Computed values

B_Ga–Mn_Ga in wurtzite GaN (charge 0, spin 2, about C1 symmetry, nucleus: Ga with 4 N at 1.93 to 1.96 Å, 3.28 Å from the atom with the most spin) was studied in DD-PBE0 on HSE06 geometries (remark: the isotropic part lacks core polarization), where its Fermi contact term for ⁶⁹Ga equals 14.7 MHz and its anisotropic part (A∥ − a_iso)/2 of the ⁶⁹Ga hyperfine interaction equals 1.01 MHz.